Computed values

compound, symmetry, functional, result
MgO8V3, P2_1/c, HSE06, calculated E_g^dir 2.94 eV
Al2FK4Nb11O20, I4/mmm, r²SCAN, bulk modulus K 155 GPa
PdRh2Si, P4/mmm, r²SCAN, color coordinate L* 82; CIELAB a* 1; CIE b* 4; CIELAB chroma 4
IrSe5Y7, Cmc2_1, r²SCAN+rVV10, calculated E_gap with SO coupling 0.00 eV